MnPdGe, (10-10) surface slab, ca. 10 Å thick by RPBE → work function φ 4.30 eV
PdRu3 (111) (Pm-3m), slab thickness = 4.4 Å by r2SCAN+rVV10 → work function φ 5.25 eV
HfTiSi2 (P21/m), (010) surface, 5.6 Å film by DFT (PBEsol) → work function φ 4.02 eV
NaCl-type scandium monoselenide (001), slab thickness = 21.6 Å by DFT (r2SCAN) → work function φ 3.03 eV
ordered Hf0.5Ti0.5Ge (010) (Amm2), slab thickness = 7.7 Å by DFT-LDA → work function φ 3.87 eV
Li2AgCd (100) (F-43m), slab thickness = 6.9 Å by PBE+D3 → work function φ 3.61 eV
Fe2Ni3, (100) surface slab, ~7 Å thick ({211} of the parent cubic lattice) by DFT (PBE) → work function φ 4.34 eV
BeTa2 (101) (I4/mcm), slab thickness = 9.4 Å by DFT (PBEsol) → work function φ 4.15 eV
orthorhombic TiNiSi (001) (Pnma), slab thickness = 7.0 Å by DFT (PBE) → work function φ 3.93 eV
YHfCoNi (Pmc21), (010) surface, 5.1 Å film by DFT (PBE) → work function φ 3.02 eV
Sr2Pt2Cd (100) (Immm), slab thickness = 9.1 Å by DFT (PBE) → work function φ 2.93 eV
PbSb2Te4, Ag replacing Pb (AgPb) in a sheet, 1/4 substitution by MS2 → work function φ 4.96 eV
Ba2InBi (Amm2), (010) surface, 8.0 Å film by PW91 → work function φ 2.90 eV
MgPb (10-10) (R-3m), slab thickness = 9.3 Å by WC → work function φ 3.76 eV
Ga4Te2SeS, Ge substituting for Ga (next to 1 Ga, 1 S and 2 Te) in a sheet, 12.5% Ge by DFT (PBEsol) → work function φ 4.01 eV
Nb3SnS8, sheet by DFT (PBEsol) → work function φ 5.46 eV
EuAl2Si2 (11-20) (P-3m1), slab thickness = 8.4 Å by DFT (PBE) (remark: doubtful) → work function φ 3.56 eV
Ni2Cu3, (001) film, about 12 Å thick ({110} on the underlying cubic axes) by vdW-DF-C09 → work function φ 4.76 eV
HfTiGe2Si2 (C2), (100) surface, 4.4 Å film by DFT (PBE) → work function φ 4.25 eV
TaS2 (tantalum(IV) sulfide), P replacing S (PS) in a sheet, 1/24 substitution by DFT (PBEsol) → work function φ 6.06 eV
WMo2 (110) (I4/mmm), slab thickness = 8.9 Å by optB88-vdW → work function φ 5.01 eV
TiSi (titanium monosilicide), (010) surface slab, ca. 8 Å thick by AM05 → work function φ 3.26 eV
CoFe (100) (Cmmm), slab thickness = 6.9 Å by DFT (PBEsol) → work function φ 4.17 eV
ordered WGe0.5Si0.5 (11-20) (P-6m2), slab thickness = 4.7 Å by DFT (r2SCAN) → work function φ 4.57 eV
ordered Ta0.5Nb0.5N (010) (Pmm2), slab thickness = 7.3 Å by DFT (PBEsol) → work function φ 4.31 eV
WIrO4 (100) (P-421m), slab thickness = 4.6 Å by DFT (PBEsol) → work function φ 5.31 eV
IrPt, (010) film, about 8 Å thick, with Ag for the outermost Ir by DFT (PBEsol) → work function φ 5.01 eV
Pt2GeSi (Pmc21), (010) surface, 12.2 Å film by DFT (PBE) → work function φ 4.62 eV
hcp zirconium (11-20), slab thickness = 8.1 Å by DFT (r2SCAN) → work function φ 3.07 eV [lab value: Zr (hcp, P63/mmc): work function 4.1 eV (298.15 K)]
Hf2CN (10-10) (P-3m1), slab thickness = 8.2 Å by DFT-LDA → work function φ 3.64 eV
VSSe (P63mc), ultrathin sheet, 1-layer by DFT-LDA (remark: doubtful) → work function φ 6.01 eV
RuCuAl (110) (F-43m), slab thickness = 9.9 Å by DFT (PBEsol) → work function φ 3.79 eV